First-principles data

We ran r²SCAN + one-dimensional multiphonon theory with HSE06 coupling on the carbon–hydrogen complex (C$_\text{Si}$–H$_\text{i}$) in beta-trisilicon tetranitride (net spin 0 μB at charge +1 and 1 μB at charge 0) (remark: one charge is never the lowest (negative U); one vibration describes it poorly; such values missed their lab check badly, and real capture can be far faster) and found that its direct multiphonon capture cross-section at 300 K (hole capture at charge 0) is 2.4e-18 cm².
When the reaction Mo(NtBu)2(NMe2)2 → Mo(NtBu)2(NMe2)* + NMe2* (Mo(NtBu)2(NMe2)2 = bis(tert-butylimido)bis(dimethylamido)molybdenum) at a full inhibitor layer of aniline (bound by aniline → C6H6N* + ½ H2; 2.0 per nm²) on bare W(110) (1.48 nm² cell, gas at 10 Pa) is calculated with transition-state theory on r²SCAN+rVV10 (remark: not checked against measurements; an unconfirmed saddle; the product can fall back, so it assumes a further step that takes 1 s; with estimated vibrations), the log10 of the net rate per site in s⁻¹, ignoring competing reactions (150 °C) is -14.2, the log10 of the net rate per site in s⁻¹, ignoring competing reactions (250 °C) is -15.3 and the log10 of the net rate per site in s⁻¹, ignoring competing reactions (350 °C) is -16.0.
We ran a mean-field microkinetic model on rev-vdW-DF2 (worse than guessing on published processes) on thermal ALD of Mo on Mo(110) from MoOCl3, then Al(CH3)3 (doses: 10 Pa for 2 s then 100 Pa for 10 s, with 5 s purges) (remark: this model missed its lab check; saturation is unsure, as dense layers rebuild the surface; no growth of Mo, with solid C favoured; that may be false, as this functional puts deposition too far uphill) and found that its net Mo growth per cycle (100 °C) is 0.00 atoms/nm², its net Mo growth per cycle (200 °C) is 0.00 atoms/nm², its net Mo growth per cycle (300 °C) is 0.00 atoms/nm² and its net Mo growth per cycle (400 °C) is 0.00 atoms/nm².
We ran transition-state theory on HSE06-D3(BJ)//r²SCAN+rVV10 with a ωB97M-V cluster correction on the etch step (*NH)2(*O)SiF + HF(g) → (*NH)2SiF2 + *OH (HF breaking the Si-O back bond; NH in place of two of the site's O neighbours) on α-cristobalite SiO2(101) with 4.9 single silanols per nm² (1.63 nm² cell) (remark: r2SCAN+rVV10 missed its lab check on barriers) and found that its log10 of the rate of crossing the barrier in s⁻¹ (from the gas at 1 Torr, per free site, 25 °C) is -18.0, its log10 of the rate of crossing the barrier in s⁻¹ (from the gas at 1 Torr, per free site, 250 °C) is -9.4, its log10 of the rate of crossing the barrier in s⁻¹ (from the gas at 1 Torr, per free site, 600 °C) is -4.7, its log10 of the rate constant of crossing the barrier in s⁻¹ (from the adsorbed state, 25 °C) is -18.0, its log10 of the rate constant of crossing the barrier in s⁻¹ (from the adsorbed state, 250 °C) is -5.2 and its log10 of the rate constant of crossing the barrier in s⁻¹ (from the adsorbed state, 600 °C) is 1.6.
When a Zn atom (with a share of the trapped electrons; neighbours O at 1.88, 2.14 and 2.14 Å; nearest metal In at 2.60 Å; 3.89 Å from the defect) at an O vacancy holding one H (charge -1; as H on metal; the missing O was bonded to 1 In and 2 Ga; nearest metals Ga at 1.6 Å, In at 2.3 Å, Ga at 2.6 Å, Zn at 3.5 Å and Ga at 3.5 Å) in low-density amorphous InGaZnO$_4$ (5.53 g/cm³) is calculated with LAK on r²SCAN geometries (remark: such values missed their lab check; a learned potential made the glass; metals trap two of the electrons, and in HSE06 such forms are almost never as stable as charge +1; includes a lasting rearrangement of the glass), the quadrupole coupling C_Q of ⁶⁷Zn is -30.6 MHz and the field-gradient asymmetry η is 0.20.
We ran HSE on Mn on Si's site in diamond cubic Si [Fd-3m] (in its lowest form at each charge) and found that its isotropic principal value of the elastic dipole (positive if it expands the crystal) (charge +1, Fermi level at the valence band top) is 3.8 eV.
When a 2-atom Pt cluster on Ru(0001), with a full layer of H in fcc hollows (lowest form found, including any reaction with the surface) is calculated with r²SCAN+rVV10 (remark: it reacts with the surface, and a lower structure may well be missing), the shortest Pt-Pt distance within the cluster is 2.68 Å, the shortest distance to a surface H atom is 1.56 Å, the net Bader charge on the cluster is -0.14 e, the net Hirshfeld spin moment on the cluster is 0.0 μB and the adhesion energy against the free cluster frozen in this shape (positive if bound) is 7.91 eV.
When an adlayer of OH on Si-terminated C54-TiSi2(111) (1.36 nm² cell) is calculated with optB88-vdW//rev-vdW-DF2 (remark: not checked against measurements; the surface itself rearranges; may be far too high, as forms that rebuild the surface were set aside), the mean formation energy per adsorbate (8.8 per nm², against H2O(g) and H2(g)) is -1.20 eV, the mean formation energy per adsorbate (11.0 per nm², against H2O(g) and H2(g)) is -1.17 eV and the mean formation energy per adsorbate (13.2 per nm², against H2O(g) and H2(g)) is -1.16 eV.